DFT results

| formula | method | remark | thermochemical threshold energy at 0 K [eV] |
|---|---|---|---|
| gas-phase DI process e⁻ + MoCl3(NH2) → 2e⁻ + MoCl3⁺ + NH2 | B2GP-PLYP-D3(BJ)//ωB97X-D3(BJ) | not checked against measurements | 12.01 |
| the gas-phase dissociative electron attachment e⁻ + PCl4 → PCl3 + Cl⁻ | CCSD(T)//ωB97X-D3(BJ) | not checked against measurements | -2.69 |
| e + SiH(NCO) → H + Si(NCO)+ + 2e (dissociative ionization, gas phase) | CCSD(T)//ωB97X-D3(BJ) | not checked against measurements | 10.02 |
| e + SnH2I2 → I + SnH2I+ + 2e (dissociative ionization, gas phase) | PBE0-D3(BJ)//ωB97X-D3(BJ) | not checked against measurements | 10.21 |